DFT results

non-crystalline Si3N4 functionalized with NH2 at 4.3 groups/nm² and NH at 4.3 groups/nm², surface Si atom (bonded to 4 N; 3.5 Å below the adsorbate-free surface's top heavy atom) beside reacted InMe3 (split into C2H6In (on N) and CH3 (on Si)), coverage 0.86 per nm² | r2SCAN+rVV10 (remark: one small patch, and a learned potential made the glass; the surface is metastable, as it has a lower form; other products may be lower) | shortest bond length Si-N: 1.71 Å | longest bond length Si-N: 1.79 Å